First-principles data

At the TM level, CaAg2SiSe3S (P1) (remark: doubtful: it relaxed to a cell whose proportions differ from the given one's by over 8%) shows an alloy formation enthalpy from the I222 parent compounds CaAg2SiSe4 and CaAg2SiS4 of 0.868 meV atom⁻¹.